{"compound": "La2ScPt4Al3", "space_group": "P-4m2", "system": "neutral missing Pt atom (site 3 of 3), relative to the pure elements, supercell of 30 atoms", "method": "DFT-HSE06", "remark": "doubtful: it includes the strain energy of another functional's geometry", "defect formation enthalpy ΔHf [eV]": 3.4}
{"compound": "InGa6As4Sb3", "space_group": "P1", "system": "neutral Sb-on-Ga antisite (site 2 of 6), 28-atom cell, from the pure elements", "method": "optB88-vdW", "remark": "doubtful: it includes the strain energy of another functional's geometry", "defect formation enthalpy ΔHf [eV]": 2.1}
{"compound": "SnGe5", "space_group": "P3m1", "system": "neutral missing Ge atom (site 3 of 10), 48-atom cell, Sn-rich growth conditions", "method": "DFT-PBEsol", "remark": "doubtful: a label or description may not fit the structure that was computed", "defect formation enthalpy ΔHf [eV]": 1.0}
{"compound": "RbAuI4O12", "space_group": "P1", "system": "neutral native Au interstitial, relative to the pure elements, supercell of 36 atoms", "method": "MACE-MPA-0+D3(BJ) (machine-learned potential)", "defect formation enthalpy ΔHf [eV]": 0.7}
{"compound": "NbPd6Cu", "space_group": "P4/mmm", "system": "neutral Pd antisite on the Cu site, relative to the pure elements, supercell of 32 atoms", "method": "DFT-r2SCAN", "defect formation enthalpy ΔHf [eV]": 0.2}
{"compound": "Na2HgBr4", "space_group": "Cmmm", "system": "neutral Hg interstitial, 28-atom cell, from the pure elements", "method": "PBEsol+D3(BJ)", "remark": "doubtful: it includes the strain energy of another functional's geometry", "defect formation enthalpy ΔHf [eV]": 0.4}
{"compound": "PdAgF4", "space_group": "P2_1/c", "system": "neutral native Pd interstitial, relative to the pure elements, supercell of 24 atoms", "method": "DFT-r2SCAN", "defect formation enthalpy ΔHf [eV]": 1.2}
{"compound": "La2Rh3PtP4", "space_group": "C222", "system": "neutral Pt antisite on the Rh site (4-fold site), relative to the pure elements, supercell of 30 atoms", "method": "vdW-DF2", "remark": "doubtful: it includes the strain energy of another functional's geometry", "defect formation enthalpy ΔHf [eV]": 0.3}
{"compound": "ZrIr2Zn", "space_group": "Fm-3m", "system": "neutral Ir vacancy, 32-atom cell, from the pure elements", "method": "DFT (LDA)", "remark": "doubtful: it includes the strain energy of another functional's geometry", "defect formation enthalpy ΔHf [eV]": 2.0}
{"compound": "NbMo2ReS8", "space_group": "Imm2", "system": "neutral native S interstitial, relative to the pure elements, supercell of 24 atoms", "method": "r2SCAN+D3(BJ)", "remark": "doubtful: the cells may differ in a second way, such as a distortion that only some of them made, so their differences needn't come from the stated change", "defect formation enthalpy ΔHf [eV]": 2.5}
{"compound": "Sc3Ir2Sn", "space_group": "P4/mmm", "system": "neutral Sn antisite on the Ir site, relative to the pure elements, supercell of 24 atoms", "method": "DFT-r2SCAN", "remark": "doubtful", "defect formation enthalpy ΔHf [eV]": 1.7}
{"compound": "Ca3Mg2Ag", "space_group": "C2/m", "system": "neutral Ag antisite on the Mg site (next to 4 Ag, 8 Ca and 2 Mg), relative to the pure elements, supercell of 36 atoms", "method": "DFT-PBEsol", "defect formation enthalpy ΔHf [eV]": -0.5}